* Nb4GaC3 (P63/mmc), Hf substituting for Nb (3-fold site), 4.17% Hf: vdW-DF-C09 DOS within ~0.4 eV of EF 0.276 states/eV per atom
* Zn₃Ni₂PtZr₃ (#157), neutral Zn-on-Ni antisite, supercell size: 27 atoms, reference: pure elements: SOGGA (remark: doubtful: it includes the strain energy of another functional's geometry) energy of formation 0.35 eV